First-principles data

LAK predicts that TaRu (P4/mmm) (r2SCAN structure) (remark: the lattice has imaginary phonons at 295 K in one or more functionals) has a ballistic conductance per area (across the (001) plane) of 1.34 ×10¹⁵ S/m², a ballistic conductance per area (across the (100) plane) of 0.996 ×10¹⁵ S/m², a ballistic conductance per area (across the (110) plane) of 1.02 ×10¹⁵ S/m², a ballistic conductance per area (across the (101) plane) of 1.24 ×10¹⁵ S/m² and a ballistic conductance per area (across the (111) plane) of 1.20 ×10¹⁵ S/m².
PBEsol predicts that orthorhombic YNiSi (Pnma) (r2SCAN-relaxed structure, b < a < c) has a ballistic conductance per area (across the (111) plane) of 0.549 ×10¹⁵ S/m².
r²SCAN gives LuZn12 (I4/mmm) (r2SCAN structure) a ballistic conductance per area (across the (001) plane) of 0.599 ×10¹⁵ S/m², a ballistic conductance per area (across the (100) plane) of 0.394 ×10¹⁵ S/m², a ballistic conductance per area (across the (110) plane) of 0.413 ×10¹⁵ S/m², a ballistic conductance per area (across the (101) plane) of 0.557 ×10¹⁵ S/m² and a ballistic conductance per area (across the (111) plane) of 0.530 ×10¹⁵ S/m².
LAK predicts that Nb5Se4 (I4/m) (r2SCAN structure) has a ballistic conductance per area (across the (001) plane) of 0.446 ×10¹⁵ S/m², a ballistic conductance per area (across the (100) plane) of 0.314 ×10¹⁵ S/m², a ballistic conductance per area (across the (110) plane) of 0.306 ×10¹⁵ S/m², a ballistic conductance per area (across the (101) plane) of 0.439 ×10¹⁵ S/m² and a ballistic conductance per area (across the (111) plane) of 0.427 ×10¹⁵ S/m².
LAK gives orthorhombic ZrIr (Cmcm) (remark: not checked against measurements) a ballistic conductance per area (across the (001) plane) of 0.348 ×10¹⁵ S/m², a ballistic conductance per area (across the (100) plane) of 0.614 ×10¹⁵ S/m², a ballistic conductance per area (across the (010) plane) of 0.192 ×10¹⁵ S/m², a ballistic conductance per area (across the (110) plane) of 0.607 ×10¹⁵ S/m², a ballistic conductance per area (across the (101) plane) of 0.550 ×10¹⁵ S/m² and a ballistic conductance per area (across the (011) plane) of 0.342 ×10¹⁵ S/m².
PBEsol predicts that orthorhombic CaPdIn$_2$ (Cmcm) (r²SCAN meta-GGA geometry, axes labelled b, c, a from longest to shortest) has a ballistic conductance per area (across the (111) plane) of 0.494 ×10¹⁵ S/m².
HSE06 predicts that hexagonal YRh$_5$ (P6/mmm) (DFT-r2SCAN optimised crystal structure) has a ballistic conductance per area (across the (0001) plane) of 1.18 ×10¹⁵ S/m², a ballistic conductance per area (across the (10-10) plane) of 0.823 ×10¹⁵ S/m², a ballistic conductance per area (across the (11-20) plane) of 0.863 ×10¹⁵ S/m² and a ballistic conductance per area (across the (10-11) plane) of 1.14 ×10¹⁵ S/m².
LAK gives cubic Na$_3$AgIn$_2$ (Fd$\bar{3}$m) (DFT-r2SCAN optimised crystal structure) a ballistic conductance per area (across the (001) plane) of 0.240 ×10¹⁵ S/m², a ballistic conductance per area (across the (110) plane) of 0.242 ×10¹⁵ S/m² and a ballistic conductance per area (across the (111) plane) of 0.236 ×10¹⁵ S/m².
r²SCAN gives filled skutterudite LaFe$_4$P$_{12}$ (DFT-r2SCAN optimised crystal structure) a ballistic conductance per area (across the (001) plane) of 0.197 ×10¹⁵ S/m², a ballistic conductance per area (across the (110) plane) of 0.207 ×10¹⁵ S/m² and a ballistic conductance per area (across the (111) plane) of 0.215 ×10¹⁵ S/m².
PBEsol gives hexagonal Lu$_5$NiPb$_3$ (P6$_3$/mcm) (DFT-r2SCAN optimised crystal structure) a ballistic conductance per area (across the (0001) plane) of 0.426 ×10¹⁵ S/m², a ballistic conductance per area (across the (10-10) plane) of 0.288 ×10¹⁵ S/m², a ballistic conductance per area (across the (11-20) plane) of 0.287 ×10¹⁵ S/m² and a ballistic conductance per area (across the (10-11) plane) of 0.375 ×10¹⁵ S/m².
r²SCAN predicts that orthorhombic Re$_3$B (Cmcm) (r²SCAN meta-GGA geometry, axes labelled b, c, a from longest to shortest) has a ballistic conductance per area (across the (001) plane) of 0.830 ×10¹⁵ S/m², a ballistic conductance per area (across the (100) plane) of 0.920 ×10¹⁵ S/m², a ballistic conductance per area (across the (010) plane) of 0.536 ×10¹⁵ S/m², a ballistic conductance per area (across the (110) plane) of 0.899 ×10¹⁵ S/m², a ballistic conductance per area (across the (101) plane) of 0.935 ×10¹⁵ S/m² and a ballistic conductance per area (across the (011) plane) of 0.770 ×10¹⁵ S/m².
LAK predicts that orthorhombic LaOs$_2$B$_2$ (Fddd) (r2SCAN-relaxed structure, a < b < c) has a ballistic conductance per area (across the (111) plane) of 0.278 ×10¹⁵ S/m².
LAK gives RuSn2 (I4/mcm) (r2SCAN structure) a ballistic conductance per area (across the (001) plane) of 0.607 ×10¹⁵ S/m², a ballistic conductance per area (across the (100) plane) of 0.737 ×10¹⁵ S/m², a ballistic conductance per area (across the (110) plane) of 0.687 ×10¹⁵ S/m², a ballistic conductance per area (across the (101) plane) of 0.672 ×10¹⁵ S/m² and a ballistic conductance per area (across the (111) plane) of 0.668 ×10¹⁵ S/m².
HSE06 gives tetragonal TiPt$_8$ (I4/mmm) (remark: not checked against measurements; this method has a lower state, which isn't used) a ballistic conductance per area (across the (001) plane) of 0.999 ×10¹⁵ S/m², a ballistic conductance per area (across the (100) plane) of 0.923 ×10¹⁵ S/m², a ballistic conductance per area (across the (110) plane) of 0.911 ×10¹⁵ S/m², a ballistic conductance per area (across the (101) plane) of 1.00 ×10¹⁵ S/m², a ballistic conductance per area (across the (111) plane) of 0.996 ×10¹⁵ S/m² and a ballistic conductance per area (mean over all planes) of 0.962 ×10¹⁵ S/m².
LAK predicts that B2 TiRh (Pm-3m) (r2SCAN structure) (remark: the lattice has imaginary phonons at 295 K in one or more functionals) has a ballistic conductance per area (across the (001) plane) of 1.36 ×10¹⁵ S/m², a ballistic conductance per area (across the (110) plane) of 1.38 ×10¹⁵ S/m² and a ballistic conductance per area (across the (111) plane) of 1.40 ×10¹⁵ S/m².
PBEsol gives alpha′-Ag$_3$In (remark: not checked against measurements) a ballistic conductance per area (across the (001) plane) of 0.805 ×10¹⁵ S/m², a ballistic conductance per area (across the (110) plane) of 0.854 ×10¹⁵ S/m², a ballistic conductance per area (across the (111) plane) of 0.835 ×10¹⁵ S/m² and a ballistic conductance per area (mean over all planes) of 0.833 ×10¹⁵ S/m².